DFT results

Task: estimate the PBEsol result for Ir₂NiAg₂ in R-3m, rhombohedral.
Answer: incompressibility 217 GPa

Q: What does PBEsol give for CdMg3Te4 in R3m?
A: The atomic volume is 33.6 Å³ per atom.

Task: estimate the SG4 result for LiCuS in F-43m, cubic.
Answer: elastic stiffness coefficient c44 51.28 GPa, Poisson's ratio νH in the Hill approximation 0.257, longitudinal wave speed cL in a polycrystal 5.752 km/s, speed of sound (shear waves, polycrystal) 3.289 km/s and Debye temperature ΘD from the average sound velocity 455.2 K

Task: estimate the r²SCAN result for Fr₂Na₃Cl₅ in C2/m, monoclinic.
Answer: Debye temperature ΘD from the average sound velocity 163.4 K

Task: estimate the r²SCAN result for Ag₂Cu₃Al₂ in C2/m, monoclinic (-2% strain applied along the [001] axis).
Answer: frequency of the lowest Γ-point optical mode (negative values denote imaginary frequencies) 80.26 1/cm

Q: What does TPSS give for NbPd₂Sn in Fm-3m, cubic?
A: The density of states within about 0.2 eV of the Fermi energy is 0.696 states/eV per atom and the average Fermi velocity is 3.893 10⁵ m/s.

Task: estimate the r²SCAN result for ordered Ba₀.₈₇₅Sr₀.₁₂₅O in P-6m2, hexagonal.
Answer: formation energy from the elements -2.80 eV per atom

Q: What does HSEsol+SOC give for Pd₃MgCu₂ in P-3m1, trigonal (in the Pd₃AgCu₂ lattice)?
A: The calculated band gap is 0.00 eV.

Q: What does WC give for KMgSb in P6₃/mmc, hexagonal (remark: without LO-TO splitting)?
A: The top zone-centre optical mode is 272 1/cm.

Task: estimate the EAM (force field) result for Pd₃AgCu₂ in P-3m1, trigonal.
Answer: elastic stiffness coefficient c44 35.36 GPa, Poisson's ratio νH in the Hill approximation 0.377, longitudinal wave speed cL in a polycrystal 4.428 km/s, speed of sound (shear waves, polycrystal) 1.966 km/s and Debye temperature ΘD from the average sound velocity 272.1 K

Q: What does r²SCAN give for TaRh in P4/nmm, tetragonal?
A: The formation energy from the elements is -0.45 eV per atom.

Task: estimate the PBEsol result for ordered In₀.₈Al₀.₂N in Imm2, orthorhombic (-1.2% strain applied along the [010] axis).
Answer: atomic volume 14.3 Å³ per atom

Q: What does MS2 give for ZrPdCuSn in F-43m, cubic (remark: doubtful: it includes the strain energy of another functional's geometry)?
A: The formation energy from the elements is -0.58 eV per atom.

Q: What does r²SCAN+rVV10 give for Sr₄Te₃ in R-3m, rhombohedral (at 0.5 gigapascals)?
A: The atomic volume is 40.1 Å³ per atom.

Task: estimate the HSE03 result for Co₇Al₂ in P-3m1, trigonal.
Answer: magnetic moment 1.42 μ_B/atom

Q: What does r²SCAN+SOC give for BeCu2SnTe4 in I-4 (-1.6% uniaxial strain along [100]) (remark: doubtful: the gap is so narrow that the bands may be crossed or inverted)?
A: The calculated direct band gap is 0.265 eV.

Task: estimate the PBEsol result for RaPH in R3m, rhombohedral.
Answer: atomic volume 25.8 Å³ per atom

Q: What does r²SCAN+D3(BJ)-ATM give for ordered Ba₀.₅Ca₀.₅Ga₂O₄ in Imm2, orthorhombic?
A: The average ε∞ is 3.317 and the polarization-averaged long-wavelength refractive index is 1.821.

Q: What does WC give for PrPt₅ in P6/mmm, hexagonal?
A: The density of states within about 0.2 eV of the Fermi energy is 3.050 states/eV per atom, the spin polarization near the Fermi level is 79.49 % and the highest spin magnetic moment among all atomic sites is 1.925 Bohr magnetons.

Q: What does HSE06 give for CsRb₂TlCl₄ in P2/m, monoclinic?
A: The Debye temperature ΘD from the average sound velocity is 141.8 K.

Task: estimate the LDA result for AlIn3P3Sb in Pm (-1.2% uniaxial strain along [100]).
Answer: energy relative to the unstrained structure 0.668 meV atom⁻¹ and uniaxial stress σ (positive in tension) -0.689 GPa

Q: What does r²SCAN give for V2Co2SiGe in P-4m2?
A: The ΔE_mix vs. F-43m VCoGe and F-43m VCoSi is 0.749 meV atom⁻¹.

Q: What does rVV10 give for SnS₂ in I4/mmm, tetragonal?
A: The density of states within about 0.2 eV of the Fermi energy is 0.608 states/eV per atom.

Task: estimate the HSE06 result for RbLi₂VO₄ in I-42m, tetragonal (in the KLi₂VO₄ lattice).
Answer: calculated band gap 5.26 eV

Task: estimate the PBEsol result for ZrWNb₂ in Fm-3m, cubic (in the ZrWMo₂ lattice).
Answer: λ 1.100 and electronic mean free path at room temperature 3.010 nm

Task: estimate the r²SCAN result for Hf₂ZrRh₆Ga₃ in Immm, orthorhombic.
Answer: formation energy from the elements -0.97 eV per atom

Task: estimate the rVV10 result for ordered In₀.₅Ga₀.₅S₀.₂₅Se₀.₇₅ in Cm, monoclinic.
Answer: atomic volume 27.2 Å³ per atom

Task: estimate the HSE06 result for In2SbN in P-4m2.
Answer: density of states within about 0.4 eV of the Fermi energy 0.373 states/eV per atom

Task: estimate the HSE06 result for Cd3Zn3S2Te4 in Cm.
Answer: frequency of the lowest Γ-point optical mode (negative values denote imaginary frequencies) 26.81 1/cm

Task: estimate the PBEsol result for MgZnO2 in R3m (at 2 GPa).
Answer: calculated band gap 1.67 eV
In experiments on Mg0.5Zn0.5O (alloy), the band gap is 4.5 eV (film, metastable solid solution).

Q: What does HSE06 give for L12 MnNi₃ in Pm-3m, cubic (-2% strain applied along the [001] axis) (remark: without LO-TO splitting)?
A: The top zone-centre optical mode is 296 1/cm.

Q: What does r²SCANh give for ordered ScGa₀.₅Al₁.₅P₃ in P31m, trigonal?
A: The calculated band gap is 2.58 eV.